Calculated properties

a-Si3N4 slab terminated by NH2 (4.3 nm⁻²) and NH (4.3 nm⁻²), Mo(CO)6 adsorbed on a full inhibitor layer of 2,2,6,6-tetramethyl-3,5-heptanedione (enol) (bound by Hthd + NH2* → C11H19O2* + NH3; 1.7 per nm²), less one molecule per cell,, surface cell area 1.16 nm² by transition-state theory on ωB97M-V//r²SCAN+rVV10 (remark: not checked against measurements; one patch of a glass that a learned potential made; the reference layer relaxed to a lower form; the slab has a lower form; with estimated vibrations) => Arrhenius activation energy of molecular desorption at 250 °C 0.63 eV, log10 of the first-order rate constant for molecular desorption in s⁻¹ at 150 °C 8.9, log10 of the first-order rate constant for molecular desorption in s⁻¹ at 250 °C 10.4, log10 of the first-order rate constant for molecular desorption in s⁻¹ at 350 °C 11.3
Ag in place of one Ti atom 4.0 Å below the Al-terminated Al3Ti(110) surface by r²SCAN+rVV10 on rescaled rev-vdW-DF2 geometries (remark: the same calculation in rev-vdW-DF2 missed its lab check on pure metals) => ΔE_sub (Ag from Ag(s), Ti to Ti(s)) 1.73 eV
dissociation of adsorbed CoH into adsorbed Co and H on Co(0001) by r²SCAN+rVV10//rev-vdW-DF2 (remark: this method puts whole depositions too far uphill) => reaction energy with each species adsorbed separately -0.34 eV
amorphous SiO2 with 4.1 OH per nm², reaction O-H* + BCl3 → O-BCl2* + HCl, 1.45 nm² cell by r²SCAN+rVV10 (remark: one patch of a glass that a learned potential made; the slab has a lower form) => dTS(H–Cl) of the bond formed in the reaction 1.82 Å, dTS(B–O) of the bond formed in the reaction 1.42 Å, dTS(O–H) of the bond cleaved in the reaction 1.05 Å, dTS(B–Cl) of the bond cleaved in the reaction 2.25 Å, lower limit on the imaginary-mode wavenumber at the TS 158 1/cm, zero-point energy difference between the transition state and the separated reactants -0.06 eV
bare W(110), reaction AlMe3 → AlMe2* + Me* (AlMe3 = trimethylaluminium) at a full inhibitor layer of acetic acid (bound by AcOH → C2H3O2* + ½ H2; 7.4 per nm²), less one molecule per cell,, 1.48 nm² cell, gas at 10 Pa by transition-state theory on optB88-vdW//r²SCAN+rVV10 (remark: not checked against measurements; from a constrained structure, not a true saddle; the inhibitors move aside, over an unknown barrier; the true top may be higher; with estimated vibrations) => decadic logarithm of the rate coefficient in s⁻¹ for reaction out of the adsorbed state at 250 °C -2.1
Al(CH3)3Cl adsorbed on the Mo(110) surface by rev-vdW-DF2 (remark: a pose with a barely broken bond is lower; some starts fell apart, so it may be short-lived) => shortest C-Mo distance (adsorbate C, surface Mo) 2.64 Å, shortest Cl-Mo distance (adsorbate Cl, surface Mo) 2.52 Å, maximum Al-C bond length within the adsorbate 2.01 Å, internal Al-Cl bond length of the adsorbate 2.66 Å
the gas-phase protolysis TiBr4 + HCl → TiBr3Cl + HBr by PBE0-D3(BJ)//ωB97X-D3(BJ) (remark: the same calculation in ωB97M-V missed its lab check on activation energies) => enthalpy barrier at 298 K with respect to the free reactants on the singlet potential energy surface 42.4 kJ mol⁻¹
AlCuY [P-62m, hexagonal], at the r2SCAN equilibrium geometry by HSE06 => G/A (ballistic) across (0001) 0.530 ×10¹⁵ S/m², G/A (ballistic) across (10-10) 0.440 ×10¹⁵ S/m², G/A (ballistic) across (11-20) 0.439 ×10¹⁵ S/m², G/A (ballistic) across (10-11) 0.561 ×10¹⁵ S/m²